First-principles data

Within r²SCAN, D03 Mg3La is found to have a bulk modulus B of 39 GPa. sinoite (Si2ON2) was studied in GGA-PBE, where its bulk modulus B equals 131 GPa.